Compound, Space group, Theory, Result
Fe3H2N3, P1, r2SCAN, formation energy -0.1 eV per atom
O4V3, I4_1md, r2SCAN+U, max. AM spin splitting 0.15 eV; average altermagnetic spin splitting 0.033 eV; energy of the lowest non-altermagnetic order relative to the lowest altermagnetic order 3.0 meV per magnetic atom